- orthorhombic AlNOZn [Pca21, no. 29]: HSE net magnetic moment 0.00 μB/atom
- alpha-As2BaZn2 [Pnma, no. 62]: r2SCAN+rVV10 net magnetic moment 0.00 μB/atom
- Ca3Ag4Al7 [C2/m]: r²SCAN net magnetic moment 0.00 μB/atom
- trigonal Li2O9W2Zn2 [P-3c1, no. 165]: r2SCAN+rVV10 net magnetic moment 0.00 μB/atom
- orthorhombic PSiY2 [Cmcm, no. 63]: r²SCAN net magnetic moment 0.00 μB/atom
- cubic KO6SrWY [F-43m, no. 216]: r²SCAN net magnetic moment 0.00 μB/atom
- orthorhombic In3Mg2Zr [Cmmm, no. 65]: r²SCAN net magnetic moment 0.00 μB/atom
- monoclinic Ga2Se5 [C2/m, no. 12]: r2SCAN+D4 net magnetic moment 0.00 μB/atom
- BaBi2Nb2O9 [Fmm2]: HSE net magnetic moment 0.00 μB/atom
- trigonal BaTe2Tl2 [P-3m1, no. 164]: r2SCAN+rVV10 net magnetic moment 0.00 μB/atom
- Zr6Fe16Si7 [I4/mmm]: r²SCAN net magnetic moment 0.00 μB/atom
- triclinic InLa3Te6 [P-1, no. 2]: r2SCAN+rVV10 net magnetic moment 0.00 μB/atom
- In3Te2S2 [C2/m]: r2SCAN+rVV10 net magnetic moment 0.00 μB/atom
- orthorhombic Al2BiNdO6 [Imm2, no. 44]: r2SCAN+rVV10 (remark: 4f moments left out) net magnetic moment 0.00 μB/atom
- orthorhombic GaMg2Pd2 [Immm, no. 71]: r²SCAN net magnetic moment 0.00 μB/atom
- Ti2WPd [P4/mmm]: r²SCAN net magnetic moment 0.00 μB/atom